compound & space group & system & theory & remark & result \\
\hline
NbW3Se6Te2 & P3m1 & - & LDA & - & electronic density of states near the Fermi level (within about 0.4 eV) 0.270 states/eV per atom \\
CaPt$_2$In$_7$ & Fmmm, No. 69 & Pb-for-In substitution (12-fold site), 1 in 21 & PBEsol & doubtful: it relaxed to a cell whose proportions differ from the given one's by over 8% & electronic density of states near the Fermi level (within about 0.4 eV) 0.357 states/eV per atom \\
TaWMoP3 & P-6m2 & V substituting for Mo, 1 in 6 & r2SCAN & - & electronic density of states near the Fermi level (within about 0.4 eV) 0.413 states/eV per atom \\
famatinite (Cu$_3$SbS$_4$) & - & - & r2SCAN+D3(BJ)-ATM+SOC & - & electronic density of states near the Fermi level (within about 0.4 eV) 0.224 states/eV per atom \\
Fe$_9$Mo$_3$Co$_2$ & Amm2, No. 38 & - & r2SCAN & doubtful & electronic density of states near the Fermi level (within about 0.4 eV) 0.615 states/eV per atom; spin polarization P close to the Fermi level 5.16 %; largest atomic spin magnetic moment 3.074 Bohr magnetons; energy of mixing ΔE$_{mix}$ (reference states: Fe$_6$Co and Mo$_6$Co, both in space group I4/mmm) 121.0 meV per atom \\
Ti$_5$MoBi$_2$ & I4/mmm, No. 139 & Ta-for-Ti substitution (14-fold site), 1 in 20 & SCAN+rVV10 & - & electronic density of states near the Fermi level (within about 0.4 eV) 0.853 states/eV per atom \\
RhNi4 & I4/m & - & PBEsol & doubtful: the average over energy may be far from the value at the Fermi level itself, and can even change the other way & electronic density of states near the Fermi level (within about 0.4 eV) 1.526 states/eV per atom \\
WPt & Amm2, No. 38 & Ir-for-Pt substitution (next to 4 Pt and 8 W), 1 in 18 & HSE06 & - & electronic density of states near the Fermi level (within about 0.4 eV) 0.391 states/eV per atom \\